Simulation summary

crystal  symmetry  case  theory  remark  result
V_O + F near the HfO₂/Si(001) interface  -  in amorphous HfO₂, 1.1 Å from interface 1, where the upper (001) face of Si meets HfO₂  r2SCAN  one site in one model; not checked against measurements  energy required to remove F as a free atom with E_F at the top of the Si valence band 5.98 eV; F detachment energy to a free atom (electron chemical potential at Si midgap, positive if bound) 5.60 eV
Ge4Se3S  P-1  C on Se's site, an ordered alloy, on the 2i site with 3 Ge neighbours at a mean 2.57 Å  DD-RSH-CAM  may be too deep; a less sure level  acceptor ionization energy (0/1−) 0.19 eV
hydroxylated β-Ga₂O₃(010) surface with 5.8 terminal and 5.8 bridging OH groups per nm²  -  O atom (in CH3O3S; bonded to S; accepting an H bond from O; one of 2 alike) of the adsorbed product of the step OH* + MeSO3H → O3SMe* + H2O, adsorbed at an areal density of 0.73/nm²  PBEsol ΔSCF on r2SCAN+rVV10 geometries  not checked against measurements; the product may have lower forms  O 1s binding energy minus that of O bonded to S in gaseous CH3SO3H -1.59 eV
a-InGaZnO₄ terminated by OH at an areal density of 6.9 nm⁻²  -  loss peak (mostly the O-H stretch of OH bonded to Ga) in the infrared difference spectrum (after less before, reacting groups only, field normal to the surface, 20 cm-1 line width) of the step O-H* + TiCl4 → O-TiCl3* + HCl, A_cell = 1.2 nm²  r2SCAN+rVV10  such values missed their lab check in r2SCAN+rVV10; one small patch, and a learned potential made the glass; the product may have lower forms  harm. freq. 3814 cm-1
alpha-Al2O3  R-3c  Os on Al's site, in its lowest form at each charge  HSE06  the supercell may bias an open shell's anisotropy; not checked against measurements  rate of change of formation energy with (001) in-plane biaxial tensile strain at charge 0 -188 meV/%; strain coefficient of the formation energy for uniaxial stress along [100], tension positive, charge state q = 0 -66 meV/%
interstitial O in amorphous In-Ga-Zn oxide (In:Ga:Zn = 3:1:1)  -  at a site where it rests at charge 0 as a peroxide ion, with O bonded to In at 2.23 Å, In at 2.26 Å, and O bonded to In at 2.08 Å, Ga at 2.14 Å, Fermi level at the conduction band minimum, against ½O2  HSE06  a learned potential made the glass; not checked against measurements, and a related check on crystals missed; one site in one model; includes a lasting rearrangement of the glass  E_f (q = -2) -0.35 eV
O-site C with added H close to the a-SiO₂/a-InGaZnO₄ interface  -  4.0 Å into the a-InGaZnO₄ from interface 1  r2SCAN  one site in one model; includes a wider rearrangement of the stack; an unsure charge correction; the passivant doesn't stay bonded at the defect; its depth differs with its charge; not checked against measurements  energy released on binding a free H atom, with the defect in charge state +6 both before and after 1.99 eV; energy released on binding a free H atom, with the defect in charge state +5 both before and after 5.07 eV
C₂H₄* → CH₂CH* + H* on the Al-terminated Ni₂Al₃(10-11) surface  -  -  rev-vdW-DF2  not checked against measurements  reaction energy E_rxn, non-interacting separate adsorbates 0.39 eV